First-principles data

Q: What does r2SCAN+rVV10 give for CdS2Sr (space group No. 166)?
A: The shallow-donor binding energy in the hydrogenic effective-mass approximation is 13.9 meV, the donor Bohr radius is 31.9 angstrom and the static permittivity εs in the screened Coulomb potential of a point charge is 16.1.

Task: estimate the r2SCAN meta-GGA result for Ge5Si3 (space group No. 215).
Answer: shallow-donor binding energy in the hydrogenic effective-mass approximation 8.3 meV, donor Bohr radius 62.8 angstrom and static permittivity εs in the screened Coulomb potential of a point charge 13.8

Q: What does r2SCAN+rVV10 give for AlGaSb2 (space group No. 31)?
A: The shallow-donor binding energy in the hydrogenic effective-mass approximation is 16.0 meV, the donor Bohr radius is 32.2 angstrom and the static permittivity εs in the screened Coulomb potential of a point charge is 13.5.

Task: estimate the r2SCAN meta-GGA result for S15Zn16 (space group No. 217).
Answer: shallow-donor binding energy in the hydrogenic effective-mass approximation 47.2 meV, donor Bohr radius 10.8 angstrom and static permittivity εs in the screened Coulomb potential of a point charge 14.9

Task: estimate the r2SCAN+rVV10 result for Hg4MgS4Se (space group No. 82).
Answer: shallow-donor binding energy in the hydrogenic effective-mass approximation 3.0 meV, donor Bohr radius 134.4 angstrom and static permittivity εs in the screened Coulomb potential of a point charge 17.8

Q: What does r2SCAN+rVV10 give for Ag2HgSSe3Si (space group No. 8)?
A: The shallow-donor binding energy in the hydrogenic effective-mass approximation is 14.1 meV, the donor Bohr radius is 37.0 angstrom and the static permittivity εs in the screened Coulomb potential of a point charge is 14.0.

Task: estimate the r2SCAN meta-GGA result for Al2As5Ga3S5Zn5 (space group No. 25).
Answer: shallow-donor binding energy in the hydrogenic effective-mass approximation 19.01 meV, donor Bohr radius 36.3 angstrom and static permittivity εs in the screened Coulomb potential of a point charge 10.4

Task: estimate the r2SCAN meta-GGA result for N2SiSr (space group No. 122).
Answer: shallow-donor binding energy in the hydrogenic effective-mass approximation 114.02 meV, donor Bohr radius 4.6 angstrom and static permittivity εs in the screened Coulomb potential of a point charge 14.2

Task: estimate the r2SCAN+rVV10 result for InNa2S4Sc (space group No. 166).
Answer: shallow-donor binding energy in the hydrogenic effective-mass approximation 90.9 meV, donor Bohr radius 6.2 angstrom and static permittivity εs in the screened Coulomb potential of a point charge 13.0

Task: estimate the r2SCAN meta-GGA result for langasite-type Ga2Ge4O14Sr3.
Answer: shallow-donor binding energy in the hydrogenic effective-mass approximation 62.4 meV, donor Bohr radius 10.8 angstrom and static permittivity εs in the screened Coulomb potential of a point charge 10.8

Task: estimate the r2SCAN meta-GGA result for H6LaNaRu (space group No. 216).
Answer: shallow-donor binding energy in the hydrogenic effective-mass approximation 104.44 meV, donor Bohr radius 6.1 angstrom and static permittivity εs in the screened Coulomb potential of a point charge 11.9

Task: estimate the r2SCAN meta-GGA result for Zn6Ga2O9 (space group P-31m).
Answer: shallow-donor binding energy in the hydrogenic effective-mass approximation 6.5 meV, donor Bohr radius 45.0 angstrom and static permittivity εs in the screened Coulomb potential of a point charge 24.6

Task: estimate the r2SCAN meta-GGA result for larnite (Ca2O4Si).
Answer: shallow-donor binding energy in the hydrogenic effective-mass approximation 80.15 meV, donor Bohr radius 7.7 angstrom and static permittivity εs in the screened Coulomb potential of a point charge 12.0

Q: What does r2SCAN+rVV10 give for As6Ga3In3Te4Zn4 (space group No. 1)?
A: The shallow-donor binding energy in the hydrogenic effective-mass approximation is 4.9 meV, the donor Bohr radius is 113.8 angstrom and the static permittivity εs in the screened Coulomb potential of a point charge is 13.0.

Task: estimate the r2SCAN+rVV10 result for TlBaBiTeO6 (space group P4/nmm).
Answer: shallow-donor binding energy in the hydrogenic effective-mass approximation 2.7 meV, donor Bohr radius 56.0 angstrom and static permittivity εs in the screened Coulomb potential of a point charge 47.8

Task: estimate the r2SCAN+rVV10 result for LiHg2InS4 (space group Pmn21).
Answer: shallow-donor binding energy in the hydrogenic effective-mass approximation 16.7 meV, donor Bohr radius 34.5 angstrom and static permittivity εs in the screened Coulomb potential of a point charge 12.5